compound	space group	functional	result
Pd₆GaBi	#123	r²SCAN	theoretical band gap 0.0 eV
Nb₂V₄Mo₃	#12	r²SCAN	shear modulus of elasticity 48.6 GPa; Young's modulus (Y) 135 GPa; Poisson's coefficient ν 0.39; density ρ 8.27 g/cm3; bulk modulus 196 GPa; universal anisotropy factor AU 1.6
La₂YAlO	#123	r²SCAN	free-carrier plasma frequency 3.74 eV; Fermi-surface rms average of vF 4.33 ×10⁵ m/s; ρ0 × λ 16.1 ×10⁻¹⁶ Ω m²; plasma frequency along the direction where it is lowest 3.68 eV; maximum plasma energy ħω_p 3.84 eV; product of resistivity and electron mean free path along the most favourable axis 15.4 ×10⁻¹⁶ Ω m²
Ba2CaPd3O6	Fmmm	r²SCAN	shear modulus of elasticity 24.3 GPa; Young's modulus (Y) 66.6 GPa; Poisson's coefficient ν 0.37; density ρ 6.42 g/cm3; bulk modulus 85.9 GPa; universal anisotropy factor AU 1.8
MnNiCuGa	#216	r²SCAN	unscreened plasma energy of the conduction electrons 6.81 eV; first (lowest) plasmon energy 14.92 eV; −ε′/ε″ (633 nm) 0.28; solar-weighted absorptance of an optically thick sample 37 %; visible light transmittance of a 10 nm film 39 %; average imaginary part of the interband relative permittivity (800–2500 nm) 14
Sm₂Tl	#59	r²SCAN	spectral reflectance R(λ) at 450 nm 46 %; spectral reflectance R(λ) at 550 nm 50 %; spectral reflectance R(λ) at 633 nm 51 %; spectral reflectance R(λ) at 650 nm 51 %
ZnFeTi(PO₄)₃	#161	r2SCAN+U	E_above_hull 9 meV per atom; density ρ 3.48 g/cm3
SrCuW₂O₈	#2	r2SCAN+U	heat of formation -2.2 eV/atom